First-principles data

Within r²SCAN+rVV10, Zr3Ag (Fm-3m) is found to have a heat of formation of 0.15 eV/atom.
CaPb$_{3}$Se$_{3}$S (Pm-3m) was studied in r²SCAN+rVV10, where its V/N equals 27.6 Å³ per atom.
Within r²SCAN+U, Bi$_{4}$Ni$_{2}$O$_{9}$ (P2$_{1}$/c) is found to have a D$_{calc}$ of 9.32 g/cc and a ΔE vs. competing phases of 45 meV atom⁻¹.
Within DFT (r2SCAN), TlGaF6 (R-3) is found to have a total magnetic moment per atom of 0.00 μB/atom.
Within r²SCAN+U, Cu$_{2}$MoO$_{4}$ (R-3) is found to have a total magnetic moment per atom of 0.00 μB/atom.
Ag$_{3}$CuZnBeSi$_{2}$Se$_{7}$S (P1) was studied in a learned potential, harmonic, on a structure that the potential relaxed and DFT didn't, where its minimum optical mode frequency at Γ from a machine-learning force field (MLFF, imaginary modes negative) equals 29 cm⁻¹, its maximum phonon frequency at Γ from a machine-learned interatomic potential (no NAC) equals 501 cm⁻¹, its MLIP-predicted frequency of the softest cell-doubling mode (negative for an unstable mode) equals 23 cm⁻¹, its largest imaginary phonon frequency from a machine-learning potential (given as negative, 0 if none) equals 0 cm⁻¹, its MLIP maximum phonon frequency equals 517 cm⁻¹ and its MLIP-predicted mean phonon wavenumber equals 194 cm⁻¹.
Within r²SCAN+U, Ag3VO4 (P-43n) is found to have a heat of formation of -1.18 eV/atom.
Within DFT (r2SCAN), AgCu$_{2}$TaTeSe$_{3}$ (Cm) is found to have a heat of formation of -0.51 eV/atom.
The (001) surface of LiTi2N3 (Cmcm) was studied in DFT (r2SCAN), where its specific surface energy equals 1.04 J m⁻².
CuAu-ordered GaAlN$_{2}$ (temperature: 300, grain: 20) was studied in Boltzmann equation in r²SCAN, where its mean κ$_{lat}$ at T = 300 K obtained by solving the phonon Boltzmann equation with r2SCAN force constants equals 145.13 W m⁻¹ K⁻¹, its smallest eigenvalue of the κ$_{L}$ tensor at 300 K (r2SCAN-BTE) equals 118.52 W m⁻¹ K⁻¹, its lattice thermal conductivity anisotropy ratio κ$_{max}$/κ$_{min}$ at 300 K (BTE, r2SCAN) equals 1.34, its mean relative phonon linewidth at 300 K (BTE, r2SCAN) equals 0.33 %, its r2SCAN BTE coherent share of κ$_{lat}$ at 300 K equals 0.04 % and its isotropically averaged lattice contribution to the thermal conductivity for a crystallite size of 20 nm at 300 K (DFT, r2SCAN) equals 18.2 W m⁻¹ K⁻¹.
Within r²SCAN+rVV10, CdSnAsP (I2$_{1}$2$_{1}$2$_{1}$) is found to have a heat of formation of -0.17 eV/atom.
Mg$_{2}$Hf$_{2}$Te$_{4}$IBr$_{3}$ (P3m1) (gap: HSE06, wavelength: 193, period: 100, width: 30, height: 150) was studied in Meep, on r²SCAN+D4, where its polarization extinction ratio (PER) of the wire grid at 193 nm equals 50.2 dB and its wire-grid transmittance T at λ = 193 nm equals 27 %.
When CuO (C2/c) is measured, the density is 6.48 g/cm³. Within r²SCAN+U, CuO (P2/m) is found to have a D$_{calc}$ of 6.15 g/cc and a ΔE vs. competing phases of -148 meV atom⁻¹.
The (111) surface plane of La$_{2}$TiNbO$_{3}$N$_{3}$ (P2$_{1}$) was studied in DFT (r2SCAN), where its specific surface energy equals 1.33 J m⁻².
copper metaborate B2CuO4 was studied in r²SCAN+U, where its rigidity modulus equals 114 GPa and its Young's modulus E equals 286 GPa.
Within Boltzmann equation in PET-OMat, on a structure that the potential relaxed and DFT didn't, Ni$_{10}$Ge$_{3}$O$_{16}$ (R-3m) (temperature: 300) (remark: without scattering by spins) is found to have an average lattice thermal conductivity at 300 K from the Boltzmann transport equation with a machine-learned potential of 13.34 W m⁻¹ K⁻¹, a MLIP-BTE lattice thermal conductivity κ$_{L}$ in the best-conducting direction at 300 K of 14.47 W m⁻¹ K⁻¹, a lowest principal lattice thermal conductivity (LTC) at 300 K from a phonon BTE calculation with a machine learning potential (MLP) of 12.77 W m⁻¹ K⁻¹, an anisotropy factor κ$_{lat}$(max)/κ$_{lat}$(min) at T = 300 K from the BTE with MLIP force constants of 1.13, a MLIP-BTE average κ$_{lat}$ at 300 K with no isotope scattering of 13.57 W m⁻¹ K⁻¹ and a lattice thermal conductivity along the a axis at 300 K from the Boltzmann transport equation with a machine learning interatomic potential of 12.77 W m⁻¹ K⁻¹.
Within DFT (r2SCAN), the (311) surface plane of LiInPb$_{2}$ (P4/mmm) (remark: perhaps lowered by a distortion) is found to have a specific surface energy of 0.37 J m⁻².
Li2CdCl4 (P4122) was studied in DFT (r2SCAN), where its total magnetic moment per atom equals 0.00 μB/atom.
Mg$_{3}$Bi$_{2}$Sb$_{2}$ (R-3m) was studied in optB86b-vdW, where its heat of formation equals -0.14 eV/atom.
Within DFT (r2SCAN), FeCo$_{6}$Ga$_{5}$ (Cmmm) is found to have a D$_{calc}$ of 9.01 g/cc, a ΔE vs. competing phases of 20 meV atom⁻¹, an energy of cohesion of 4.12 eV/atom and an electronic density of states at the Fermi level N(E$_{F}$) of 0.31 per eV per atom.
Within DFT (r2SCAN), CaAlSiH (P3m1) is found to have a heat of formation of -0.47 eV/atom.
Within r²SCAN+rVV10, PbSnW$_{2}$O$_{8}$ (C2) is found to have a D$_{calc}$ of 7.75 g/cc and an energy of cohesion of 5.89 eV/atom.
YVB$_{4}$ (P6/mmm) (spin-orbit: if heavy) was studied in DFT (r2SCAN), where its minimum over directions of the phonon-limited resistivity ρ at 300 K (r2SCAN, with SOC correction if any) equals 9.19 μΩ·cm, its resistivity along the most resistive direction divided by that along the least resistive (r²SCAN, any spin-orbit correction included) equals 2.43, its electrical resistivity due to phonon scattering at 77 K in the Ziman approximation, using r2SCAN with any correction for spin-orbit interaction equals 0.52 μΩ·cm, its temperature coefficient of the phonon-limited resistivity at 300 K (r2SCAN, with any spin-orbit correction) equals 0.522 % per K, its τ$_{Drude}$(300 K) equals 26.2 fs and its plasma energy ħω_p (r2SCAN) equals 4.04 eV.
Within hybrid DFT (HSE06), Pr$_{2}$O$_{2}$S (P-3m1) (remark: 4f levels left out) is found to have a theoretical band-gap energy of 3.94 eV.